First-principles data

formula & symmetry & case & method & remark & result \\
\hline
TiCr$_2$Co$_9$ & P4/mmm & - & DFT-LDA & - & average DOS within approximately ±0.4 eV of the Fermi level 1.211 states/eV per atom \\
K$_4$WO$_5$ & I4 & ε$_{biax}$ = +2% in the (110) plane, all other strains zero & Hartree-Fock & - & strain energy 2.945 meV/atom; ⟨σ$_∥$⟩ (tension positive) 1.137 GPa \\
LuScC3N6 & R3 & - & DFT (PBEsol) & - & strong-absorption onset (α = 10 μm⁻¹) 3.250 eV; reflectivity R(λ = 589 nm) 16.55 %; index of refraction n for 589 nm light 2.372; absorption index k at 589 nm 0.000; index of refraction n for 193 nm light 1.690; absorption index k at 193 nm 1.302 \\
MgCdTe$_2$ & P-4m2 & - & DFT (PBEsol) & - & B$_0$ 39 GPa \\
Cd$_3$S$_2$Te & Cm & +1.5% (001) biaxial strain & PBEsol+D3(BJ) & - & calculated min. direct gap 0.511 eV \\
Sc$_4$PtNi$_2$Sn & R-3m & - & HSE06 hybrid DFT & without LO-TO splitting & maximum zone-center phonon frequency (no LO-TO splitting) 254 cm^-1 \\
Cs3Rb3Bi2 & P3m1 & - & DFT (PBEsol) & - & enthalpy of formation -0.37 eV atom⁻¹ \\
Na$_2$AlH$_5$ & P4/mmm & +3.6% (110) biaxial strain & r2SCAN meta-GGA & - & electron band mass 0.45 m₀ \\
La3Sn4Ge2 & C2/m & on the lattice of La3Al4Ge2 & OFR2 & - & average DOS within approximately ±0.2 eV of the Fermi level 0.606 states/eV per atom \\
MgTcF$_6$ & R-3 & at 10 GPa & PET-MAD-S 1.6 (machine-learned potential) & - & volume 10.4 Å³ per atom \\
TiMnPtTl & F-43m & - & PET-OMat-S (machine-learned potential) & - & lowest q = 0 optical phonon frequency ν$_{opt}$ (minus sign if imaginary) 99.03 cm^-1 \\
Rb$_2$K$_2$CdBi$_2$ & R-3m & - & B3LYP & - & calculated min. direct gap 1.372 eV \\
LaZnGe & P6$_3$/mmc & - & r2SCAN+SOC & - & enthalpy of formation -0.80 eV atom⁻¹ \\
CoC4N2H4I2 & Cmmm & - & HISS & - & total magnetic moment per atom 0.08 Bohr magnetons per atom \\
MnIr$_2$ & C2/m & - & DFT-LDA & not the ground state; doubtful & volume 12.7 Å³ per atom \\
Cu6SnWS8 & F-43m & - & MACE-MPA-0 (machine-learned potential) & - & arithmetic mean of the Voigt and Reuss shear moduli 21.07 GPa; Young's modulus (Voigt–Reuss–Hill average) 56.03 GPa; single-crystal elastic constant C11 74.08 GPa; single-crystal elastic constant C12 45.37 GPa; single-crystal elastic constant C44 27.24 GPa; ν$_{VRH}$ 0.330 \\